DFT results

Q: What does PBE0 give for YbTe in No. 225?
A: The formation energy from the elements is -1.83 eV atom⁻¹.